With HSE06 hybrid DFT, we obtain for the (11-20) surface of La2Y3 in R-3m (5.4 Å film) a calculated electronic band gap of 0.00 eV.
Calculations on I_Te in Zr3Te2 in I4/mmm (substitution level 1/10) with HISS yield a DOS within ~0.4 eV of EF of 0.372 states/eV per atom.
Calculations on Ba2MgGa7 in P-4m2 with r2SCAN meta-GGA yield a DOS within ~0.4 eV of EF of 0.273 states/eV per atom.
Calculations on P substituting for Se (site 2 of 2) in La8GeSe7 in I4/mmm (1 in 14) with r2SCAN meta-GGA yield a DOS within ~0.4 eV of EF of 0.505 states/eV per atom.
With SOGGA, we obtain for N_O (next to 2 Ti) in Ba3Ti2PbO9 in P-3m1 (substitution level 1/18) (remark: doubtful: it includes the strain energy of another functional's geometry) an energy of substitution of 5.02 eV.
Calculations on MgPt2 in I4_1/amd with OFR2 yield a DOS within ~0.4 eV of EF of 0.469 states/eV per atom.
With r2SCAN+SOC, we obtain for the (11-20) surface of Sc2SbS in R3m (7.4 Å film) a surface energy per unit area of 0.98 J m-2.
With DFT (PBEsol), we obtain for Pb4SnS5(100) in C2/m (12.0 Å thin film) a calculated Eg^dir of 0.797 eV.
With MACE-MPA-0 (machine-learned potential), we obtain for neutral V_Ca in Ca2PdCu4Ge3 in P-4m2 (30-atom simulation cell, with respect to the elemental phases) a defect formation energy of 3.16 eV.
Calculations on neutral V_Sr (next to 4 Au and 8 Zn) in Sr2AuZn3 in Fmmm (36-atom simulation cell) with vdW-DF2 yield a DOS within ~0.4 eV of EF of 0.620 states/eV per atom.
With r2SCAN meta-GGA, we obtain for Te substituting for S (site 2 of 2) in TaS2 in R-3m (1 in 16) (remark: doubtful: it includes the strain energy of another functional's geometry) an energy of substitution of 1.36 eV.
Calculations on Al_Zn (7-fold site) in La2Zn6Ge3 in P-62m (substitution level 1/18) with DFT-LDA (remark: doubtful: it includes the strain energy of another functional's geometry) yield an energy of substitution of 0.15 eV.
Calculations on Sc6Al2O in Fm-3m with DFT (PBEsol) yield a bulk modulus K of 84 GPa.
Calculations on a thin film exposing the (001) face of CaTiF6 (approximately 8 Å thick, with H on the outermost F sites) with DFT (PBEsol) yield a thickness between the outermost atoms of 7.848 Å and a first-neighbor distance from a substitutional site to the film's host atoms of 1.706 Å.
Calculations on Ge substituting for Al in In2AlSb3 in P1 (1 in 6) with MS-PBEl yield a DOS within ~0.4 eV of EF of 0.390 states/eV per atom.
Calculations on Pb_Sc (site 2 of 2) in Y2Sc2GaN5 in R3m (substitution level 1/6) with HSE06 hybrid DFT (remark: doubtful: it includes the strain energy of another functional's geometry) yield an energy of substitution of 7.48 eV.
Calculations on Hf4SnS3Se7 in P3m1 with rVV10 yield an elastic stiffness coefficient c13 of 11.99 GPa, an elastic stiffness coefficient c33 of 40.89 GPa, an elastic stiffness coefficient c44 of 9.78 GPa and a Hill-averaged Poisson ratio of 0.246.
With MACE-MPA-0 (machine-learned potential), we obtain for Ni2Cu3Al2In3 in Cm an aggregate shear-wave velocity VS of 2.396 km/s and a Debye temperature derived from elastic moduli of 318.4 K.
Calculations on LiFeHfTiO6 in R3 with DFT (PBEsol) yield an enthalpy of formation of -2.58 eV per atom.
Calculations on ZrNb2Mo2 in Cmcm with PET-MAD-S 1.6 (machine-learned potential) yield a G_Hill of 39.60 GPa, a Hill Young's modulus EH of 108.0 GPa, a Hill-averaged Poisson ratio of 0.364, a longitudinal wave velocity of the polycrystalline aggregate of 4.635 km/s, an aggregate shear-wave velocity VS of 2.143 km/s and a Debye temperature derived from elastic moduli of 273.9 K.
With DFT (PBEsol), we obtain for Ta5W4Cu(110) in P4/mmm (6.8 Å thin film) a DOS within ~0.2 eV of EF of 0.992 states/eV per atom.
Calculations on Ru2PtNiAl4(11-20) in R-3m (8.4 Å thin film) with HSE06 hybrid DFT (remark: doubtful: it includes the strain energy of another functional's geometry) yield a surface energy per unit area of 2.05 J m-2.
With r2SCAN meta-GGA, we obtain for Sc3ZrGa12 in P4/mmm a DOS within ~0.4 eV of EF of 0.341 states/eV per atom.
With HSE06 hybrid DFT, we obtain for Ti2NAs(11-20) in R3m (6.3 Å thin film) a work function φ of 4.16 eV.